WC run on VNb2CN2 (Amm2, #38) finished: density of states within about 0.4 eV of the Fermi level = 0.501 states/eV per atom
PBE+D3(BJ) run on BiSbSe3 (R3m), sheet, 1 layer finished: mean distance to the nearest neighbour = 2.859 Å, height between the outermost atoms = 6.972 Å, lattice constant a = 4.064 Å
LDA run on ordered Hf0.5Zr0.5Br4 (P2, #3) finished: volume = 29.4 Å³ per atom
PBE run on rutile GeO2 (P42/mnm), (001) surface, 7.3 Å film finished: electron affinity = 6.60 eV